## rock-salt Zn$_{0.67}$Mg$_{0.33}$O with 12.5% Al substitution and 6.25% compensating cation vacancies (both per cation site), stress-free, Zn$_{23}$Mg$_{16}$Al$_{6}$O$_{48}$ SQS supercell, one configuration
HSE06 on r2SCAN+rVV10 geometries results
remark: this method missed its lab check
theoretical band gap (counting any defect levels): 3.88 eV

## beta-Ga$_{2}$O$_{3}$, $\mathrm{Ca_{Ga}}$–$\mathrm{H_{i}}$ center, charge +1, spin 1/2, on the Ga site with 6 O at a mean 2.00 Å, about C1 symmetry, nucleus: O with 2 Ga at 1.90 to 2.07 Å and 1 Ca at 2.31 Å, with the most spin
HSE06 results
net p spin on the atom (in its PAW sphere): 0.675 electrons

## hydroxylated α-cristobalite SiO$_{2}$(101) (single silanols, 4.9 OH/nm²), band of the Si-O stretch of OH bonded to Si (mixed with the bend of OH bonded to Si; motion of the slab's own bonds; 5 modes per cell) at the reacting site before the step Zn-O-H* + HfCl4 → Zn-O-HfCl3* + HCl (earlier: ZnMe2 binds at O-H and loses Me as CH4, then H2O replaces the grafted group's Me with OH, releasing CH4), A$_{cell}$ = 1.6 nm²
r2SCAN+rVV10 results
mean length of the stretching bonds: 1.624 Å
Cartesian force constant between the bond's two atoms (along the bond): 27.1 eV/Å²
share of the named motion in the band: 63 %

## the gas-phase dissociation Sn(OH)(iPr-amd)⁺ → Sn(OH) + iPr-amd⁺ (rearranged), iPr-amd: N,N'-diisopropylacetamidinato
ωB97M-V//ωB97X-D3(BJ) results
remark: not checked against measurements
dissociation energy at 0 K: 1.82 eV

## P-4m2 InAlP$_{2}$ doped with 1.4×10²¹ cm⁻³ C (12.5% of the Al sites), long-range-ordered alloy, q = 0 dopant with periodic images, r2SCAN lattice of the undoped host, site point group m, no SOC
TASK on r2SCAN geometries results
remark: not checked against measurements; another form is close in energy, and other methods may prefer it; the valence band edge is ill-defined
theoretical mean energy of the lowest majority-spin impurity band in the gap (above the valence band edge): 0.63 eV
theoretical bottom of the lowest majority-spin impurity band in the gap (above the valence band edge): 0.49 eV
theoretical top of the lowest majority-spin impurity band in the gap (above the valence band edge): 0.74 eV
filling of the lowest majority-spin impurity band in the gap: 100 %
share on C of the lowest majority-spin impurity band in the gap: 30 %
share on C's neighbors of the lowest majority-spin impurity band in the gap: 28 %

## Ag_5 cluster on Mo(110) with a 1/2 ML (2×1) O overlayer in threefold hollows, unreacted with the surface
r2SCAN+rVV10 results
remark: this method missed its lab check; a larger cell may hold a lower, longer shape; the flat form isn't level
energy of the heaped or upright form less the flat-lying form: -0.05 eV

## gas-phase ligand exchange between SiF$_{2}$(CH$_{3}$)$_{2}$ and Al(CH$_{3}$)$_{3}$ to form SiF(CH$_{3}$)$_{3}$ and Al(CH$_{3}$)$_{2}$F
PBE0-D3(BJ)//ωB97X-D3(BJ) results
remark: not checked against measurements
activation enthalpy at 298 K (from separated reactants, singlet path): 53.2 kJ/mol

## the transition state of the gas-phase ligand exchange Ru(C2H5)Cp(CO)2 + SiH2I2 → RuCpI(CO)2 + SiH2ICH2CH3, singlet path
ωB97X-D3(BJ) results
Ru-C distance (breaking bond): 2.49 Å
Ru-C Mayer bond order (breaking bond): 0.42
Si-I distance (breaking bond): 2.69 Å
Si-I Mayer bond order (breaking bond): 0.74
Ru-I distance (forming bond): 4.01 Å
Ru-I Mayer bond order (forming bond): 0.06

## diamond cubic Si in No. 227, $\mathrm{Te_{Si}}$–$\mathrm{Cl_{i}}$ center, lowest-energy configuration for each charge state
DD-r2SCAN results
relaxation volume (charge +1, Fermi level at the valence band top): 31.8 Å³
relaxation volume (charge +1, Fermi level at the conduction band bottom): 29.1 Å³
slope of the formation energy with tensile biaxial strain in the (001) plane (charge +1, Fermi level at the valence band top, minimum over orientations): -273 meV/%
slope of the formation energy with tensile biaxial strain in the (001) plane (charge +1, Fermi level at the valence band top, maximum over orientations): -228 meV/%
slope of the formation energy with tensile strain under uniaxial stress along [110] (charge +1, Fermi level at the valence band top, minimum over orientations): -228 meV/%
slope of the formation energy with tensile strain under uniaxial stress along [110] (charge +1, Fermi level at the valence band top, maximum over orientations): -27 meV/%

## hydroxylated ($\bar{1}$11)-oriented monoclinic HfO$_{2}$ surface with 2.3 × 10¹⁴ terminal and 2.3 × 10¹⁴ bridging OH per cm², band of the Mo-O stretch of O bonded to Mo (the lower in wavenumber of 2 such; one mode per cell) at the reacting site after the step O-H* + MoOCl4 → O-MoOCl3* + HCl, A$_{cell}$ = 1.3 nm²
PBEsol results
remark: such values missed their lab check in r2SCAN+rVV10; other bonds also changed, which the equation doesn't show; the product may have lower forms
harmonic wavenumber: 911 cm-1

## InAlP$_{2}$ in No. 115, $\mathrm{Mg_{In}}$ center
r2SCAN results
Bader charge of the Mg atom (defect charge 0): 1.61 e
Bader charge of the Mg atom (defect charge -1): 1.62 e

## CoTi in Pm-3m, C migration by the interstitial mechanism
PBEsol on rescaled r2SCAN geometries results
remark: not checked against measurements; run without spin, though r2SCAN and PBEsol would make the crystal ferromagnetic; the whole cell distorts at a saddle, so it may depend much on the cell's size; reaching this path from the most stable site may cost more
migration barrier for diffusion in three dimensions (without zero-point energy): 1.72 eV
migration barrier for diffusion in three dimensions (with zero-point energy from r2SCAN): 1.67 eV

## individual Cr atom on an uncovered InAs(110) substrate
rev-vdW-DF2 results
remark: the same calculation in r2SCAN+rVV10 missed its lab check on barriers; the adatom is metastable, as it's lower once it enters or rearranges the surface; it may sink or react before it hops; it lies within the top layers, so is no ordinary adatom
hopping diffusion barrier in the easiest direction: 0.436 eV

## amorphous 1:4:1 indium-gallium-zinc oxide, O atom (bonded to 2 In and 1 Ga; 3.22 Å from the defect) at an O vacancy with one H 2.6 Å away (charge -1; as H on metal; the missing O was bonded to 1 In and 2 Ga; the metals nearest to the vacant site are Ga at 1.4 Å, In at 1.9 Å, Ga at 2.1 Å, Zn at 3.1 Å and Ga at 3.4 Å)
r2SCAN results
remark: such values missed their lab check; a learned potential made the glass; metals trap two of the electrons, and in HSE06 such forms are almost never as stable as charge +1
quadrupole coupling C_Q of ¹⁷O: 4.99 MHz
field-gradient asymmetry η: 0.46

## •N≡Ga3 dangling bond with an added H, near the interface of Al$_{2}$SiO$_{5}$ on GaN(0001), d = 1.2 Å into GaN, interface 2: N-polar GaN(000$\bar{1}$)/Al$_{2}$SiO$_{5}$
HISS results
remark: one site in one model; a metastable level in HSE06; a lower structure may be missing; involves a charge at which the stack's own anions bond to each other; the carrier is trapped on other atoms nearby; the same calculation in HSE06 missed its lab check
transition level above valence band of GaN (+2/+1): 0.36 eV

## W$_{2}$C in No. 162, $\mathrm{Au_{W}}$ center
r2SCAN results
remark: not checked against measurements
solution energy (against bulk Au and bulk W): 2.64 eV